Mg2YSi2 (P4/mmm), +0.8% biaxial strain in the (001) plane by DFT-r2SCAN => softest optical mode frequency at q = 0 (negative if unstable) 141.1 cm⁻¹
Ge2Sn2S3Te (Amm2, no. 38) by rVV10 => softest optical mode frequency at q = 0 (negative if unstable) -144.0 cm⁻¹
B3P2Sb (Imm2, no. 44), under 2 GPa pressure by DFT-r2SCAN => softest optical mode frequency at q = 0 (negative if unstable) 184.2 cm⁻¹, average lattice thermal conductivity at room temperature 152.1 W/(m K), orientation-averaged phonon thermal conductivity at room temperature for isotopically pure material 170.1 W/(m K)
Au4SnIn (Cmmm, no. 65) by PET-OMat-S (machine-learned potential) => softest optical mode frequency at q = 0 (negative if unstable) 27.93 cm⁻¹
Ga2Al2As3Sb (Cmm2, no. 35), +3% [010] uniaxial strain by MACE-MPA-0 (machine-learned potential) => softest optical mode frequency at q = 0 (negative if unstable) 71.18 cm⁻¹
Ga2Al5P4Bi3 (R3m, no. 160) by PET-MAD-S 1.6 (machine-learned potential) => softest optical mode frequency at q = 0 (negative if unstable) 26.88 cm⁻¹
Ba2YAg5S6 (C2/m, no. 12), +1% (010) biaxial strain, out-of-plane dimension fixed by DFT-r2SCAN => softest optical mode frequency at q = 0 (negative if unstable) 31.61 cm⁻¹
CuTlGeS4 (I-4) by DFT-PBEsol => softest optical mode frequency at q = 0 (negative if unstable) 68.74 cm⁻¹
AgBr3 (R-3m, no. 166) by GFN1-xTB (tight binding) => softest optical mode frequency at q = 0 (negative if unstable) 60.16 cm⁻¹
Sc7GaN8 (I4/mmm, no. 139) by DFT-PBEsol => softest optical mode frequency at q = 0 (negative if unstable) 79.26 cm⁻¹
Ga4P3Bi (P-43m, no. 215) by DFT-r2SCAN => softest optical mode frequency at q = 0 (negative if unstable) 64.57 cm⁻¹, average lattice thermal conductivity at room temperature 19.62 W/(m K), orientation-averaged phonon thermal conductivity at room temperature for isotopically pure material 19.99 W/(m K)
Mg4GeSiO8 (P3m1, no. 156) by rigid-ion Morse (force field) => softest optical mode frequency at q = 0 (negative if unstable) 86.53 cm⁻¹
Hf3SiO8 (I-42m, no. 121) by DFT-r2SCAN => softest optical mode frequency at q = 0 (negative if unstable) 87.98 cm⁻¹
TaTi4Al5 (P4/mmm, no. 123) by SevenNet-0 (machine-learned potential) => softest optical mode frequency at q = 0 (negative if unstable) 47.49 cm⁻¹
La2SnSe (R-3m, no. 166) by PET-OMat-S (machine-learned potential) => softest optical mode frequency at q = 0 (negative if unstable) 89.32 cm⁻¹
Ti2Ag (I4/mmm), -1.5% uniaxial strain along [001], other dimensions held by DFT-HSE06 => softest optical mode frequency at q = 0 (negative if unstable) 135.2 cm⁻¹
CuAlSe2 (P42/m) by SOGGA => softest optical mode frequency at q = 0 (negative if unstable) 33.85 cm⁻¹
YZrSn (P4/nmm), on the lattice of YZrBi by DFT-r2SCAN => softest optical mode frequency at q = 0 (negative if unstable) 80.49 cm⁻¹
TaSi (I4_1md, no. 109) by DFT-HSE06 => softest optical mode frequency at q = 0 (negative if unstable) 97.99 cm⁻¹
CsIrTe2 (P-3m1, no. 164) by DFT-r2SCAN => softest optical mode frequency at q = 0 (negative if unstable) 50.25 cm⁻¹, mean electronic dielectric constant ε_∞ 10.55, long-wavelength index of refraction (isotropic average) 3.248
Ag2CdSiSe4 (I-42m, no. 121), +1% [001] uniaxial strain by DFT-r2SCAN => softest optical mode frequency at q = 0 (negative if unstable) 28.13 cm⁻¹
ε-InSe, +1.5% [11-20] uniaxial strain, lateral dimensions fixed by rVV10 => softest optical mode frequency at q = 0 (negative if unstable) 17.70 cm⁻¹
CaY2SnO6 (R3, no. 146), +1.5% equibiaxial strain in (10-10) by DFT-PBEsol => softest optical mode frequency at q = 0 (negative if unstable) 143.5 cm⁻¹
MoP2 (C2/m, no. 12), +1.5% equibiaxial strain in (001) by DFT-PBEsol => softest optical mode frequency at q = 0 (negative if unstable) 177.5 cm⁻¹